[RPBE//rev-vdW-DF2] elementary step *MoO₂Br → *MoOBr + *O on tetragonal-phase MoSi₂(110) with mixed Mo/Si termination (remark: this method puts whole depositions too far uphill): ΔrE for separately adsorbed species = -0.19 eV
[rev-vdW-DF2] CH₄* → CH₃* + H* on Al/Cu-terminated η2-CuAl(001) (axes b < c < a) (remark: not checked against measurements): ΔrE for separately adsorbed species = -0.08 eV
[HSE06-D3(BJ)//r²SCAN+rVV10] bare alpha-quartz SiO₂ (0001) with bridging-oxygen (siloxane) termination, reaction H2O → OH* + H* (dissociative adsorption), 1.44 nm² cell (remark: not checked against measurements): reaction energy from separated reactants to product at the most stable site found = -0.62 eV
[r²SCAN+rVV10//rev-vdW-DF2] SiH₂Cl₂(ads) → SiHCl₂(ads) + H(ads) on Si-terminated PtSi(011), axes b < a < c, at an Pt precoverage of 17.7 nm⁻², 1.58 nm² cell (remark: not checked against measurements; an adsorbed state may be short-lived; it may split as it lands): ΔrE for separately adsorbed species = -1.35 eV
[rev-vdW-DF2] the reaction Ru(cymene)(chd)* + O* → Ru(chd)* + cyclo[C(CH(CH3)2)CHCHC(CH3)(O)CHCH]* on Ru(10-11), chd: 1,3-cyclohexadiene, cymene: p-cymene (remark: this method puts whole depositions too far uphill; an adsorbate's ring lies on the surface, and has nearly left its metal): ΔrE for separately adsorbed species = -2.27 eV
[HSE06-D3(BJ)//r²SCAN+rVV10] Ge(111) with a single hydrogen atom chemisorbed on each first-layer germanium atom, etch step (*Ge)3GeH + Cl2(g) → (*Ge)2GeHCl + *GeCl (Cl2 breaking the Ge-Ge back bond), 1.25 nm² cell (remark: not checked against measurements): ΔE_rxn (separated reactants → product, best site found) = -0.42 eV
[r²SCAN+rVV10//rev-vdW-DF2] CuI dissociation (CuI* → Cu* + I*) on Al-terminated θ-CuAl₂(001) carrying 3.4 preadsorbed CH₃CH(CH₂)CH₃ per square nanometre, 1.46 nm² cell (remark: this method puts whole depositions too far uphill; the surface itself rearranges): ΔrE for separately adsorbed species = -0.30 eV
[rev-vdW-DF2] the reaction O2* → 2 O* on Ir(111) precovered with 7.8 CO per nm², 1.03 nm² cell (remark: not checked against measurements): ΔrE for separately adsorbed species = -2.16 eV